Formula & Symmetry & Theory & Remark & Result \\
\hline
orthorhombic Ga$_3$Ca$_3$Ge$_2$ & Cmcm, #63 & r2SCAN & - & g(E$_F$) 0.29 per eV per atom \\
tetragonal Sn$_4$Ir$_3$NiBa$_2$ & P$\bar{4}$m2, #115 & r2SCAN & - & unscreened Drude plasma frequency ħω_p 3.48 eV; lowest of the three principal unscreened plasma energies 1.73 eV; lowest plasmon energy 11.79 eV; quasi-static Q$_{LSPR}$ (−ε$_1$/ε$_2$) at 633 nm 0.26; solar absorptance of an opaque sample 41 %; T$_{lum}$ (film thickness 10 nm) 33 % \\
rhombohedral Rh$_2$MgBiO$_6$ & R3, #146 & HSE06 & - & theoretical band-gap energy 0.23 eV \\
TiNi4Pt & F-43m & r2SCAN + spin-orbit coupling & - & m$_{orb}$(Ti) for M ∥ a -0.006 μ_B; m$_{orb}$(Ni) for M ∥ a 0.014 μ_B; m$_{orb}$(Pt) for M ∥ a 0.056 μ_B \\
monoclinic ZnSbO$_2$Cl & P2$_1$/m, #11 & r2SCAN+rVV10 & - & electron effective mass parallel to the layers 0.64 m0; n-type DOS effective mass 0.67 m0; conduction-band effective DOS at 300 K 1.4e+19 cm^-3; splitting between the lowest and second-lowest conduction bands 0.87 eV; effective mass (holes) 1.1 m0; effective hole mass in the layer plane 0.86 m0 \\
orthorhombic RhPtTe$_2$ & Amm2, #38 & r2SCAN & - & formation energy -0.24 eV per atom \\
rhombohedral GaCuNiCa & R3m, #160 & r2SCAN & - & ρλ product along the least favorable axis 27.8 ×10⁻¹⁶ Ω m² \\
monoclinic ErSm$_2$Rb$_3$Te$_6$ & C2/m, #12 & r2SCAN+rVV10 & 4f levels left out & distance to the convex hull 1 meV atom⁻¹; density 5.53 g cm⁻³ \\
triclinic Ti$_3$Fe$_2$P$_6$O$_{24}$Te & P1, #1 & r2SCAN+U & - & electric field gradient V$_{zz}$ at Te -8.42 ×10²¹ V/m²; electric field gradient asymmetry η at the tellurium nucleus 0.21 \\
CrO3 & P21/c & r2SCAN+rVV10 & - & electron mass parallel to the b-axis 0.89 m0; effective mass of electrons at an angle of 13° to the crystallographic a axis 6.2 m0; electron effective mass at 13° from the normal to the ab plane 15 m0 \\
monoclinic Rh$_5$Ni$_5$Cr$_2$ & C2/m, #12 & r2SCAN & - & Drude plasma frequency 4.37 eV; RMS Fermi velocity 3.03 ×10⁵ m/s; ρλ 8.89 ×10⁻¹⁶ Ω m²; lowest Drude plasma frequency 3.87 eV; maximum Drude plasma frequency 4.88 eV; ρλ product along the best axis 7.14 ×10⁻¹⁶ Ω m² \\
Mg2RuIn & Immm & r2SCAN & - & mean atomic volume 17.8 Å³ per atom \\